Computed values

BH adsorbed on the Mo(110) surface precovered with 10.7 × 10^14 F atoms/cm², A = 1.12 nm² by optB88-vdW//rev-vdW-DF2 (remark: the same calculation in rev-vdW-DF2 missed its lab check on clean surfaces; the layer rearranges into a higher form than its reference, and a lower one may exist; the layer has a lower arrangement that the search missed) -> formation energy (against BH3(g) and H2(g)) -1.25 eV, change in adsorption energy from the clean surface (positive if weaker) 0.26 eV
cyclo[C(C(C)(CH3))CCC(CH2)CHCH] adsorbate on the (0001) surface of ruthenium by r²SCAN+rVV10//rev-vdW-DF2 (remark: the same calculation in rev-vdW-DF2 missed its lab check) -> formation energy (against CH4(g) and H2(g)) 10.09 eV
N_O defect in amorphous InGaZnO4, host O site with Ga/Zn/In/In neighbours originally at 1.90/2.13/2.18/2.25 Å, E_F at CB minimum, w.r.t. ½N2 and ½O2 by DD-PBE0 (remark: a learned potential made the glass; not checked against measurements, and a related check on crystals missed; one site in one model) -> formation energy (charge +1) 6.24 eV, formation energy (charge -1) 3.44 eV
Rh(CH3C(O)CHC(CH2)O)(C2H4)2* on Rh(211) by r²SCAN+rVV10//rev-vdW-DF2 (remark: the same calculation in rev-vdW-DF2 missed its lab check; the slab's lower magnetic state isn't used) -> formation energy (against Rh(s), CH4(g), H2O(g) and H2(g)) 6.92 eV